Computed values

r2SCAN+rVV10 gives the band of the twist of CH2 bonded to C and N (the lower in wavenumber of 2 such; one mode per cell) at the reacting site after the step O-H* + SiMe3(NEt2) → O-SiMe2(NEt2)* + CH4 on amorphous SiO2 with 4.1 OH/nm² (A_cell = 1.5 nm²) (remark: such values missed their lab check in r2SCAN+rVV10; one small patch, and a learned potential made the glass; the product may have lower forms) a harmonic frequency ω of 1331 cm-1 and an ω_harm (D in place of H) of 992 cm-1. HSE06 ΔSCF on r2SCAN geometries gives an interstitial Cu atom adjacent to In incorporated on the Hf sublattice (Cu_i–In_Hf) in baddeleyite-type HfO2 (charge 0, atom: O with 1 Cu at 2.05 Å, 3 Hf at 2.18 to 2.28 Å and 1 In at 2.31 Å, 2.1 Å from the defect) (remark: such values missed their lab check) an O 1s BE shift referenced to the same crystallographic site in the pristine host of 0.06 eV and an O 1s core-level binding energy shift relative to the average over O sites in the perfect crystal of 0.32 eV.